Crystal, Space group, Method, Formation energy [eV/atom]
Ga6CuAc, "P4/mmm, tetragonal", r²SCAN, -0.41
AuTiZr2O, "P4/mmm, tetragonal", r²SCAN, -1.40
Co4Tb2Ba2O11, "P2, monoclinic", r²SCAN+U, -2.29
UOAt, "P4/nmm, tetragonal", r²SCAN+rVV10, -2.36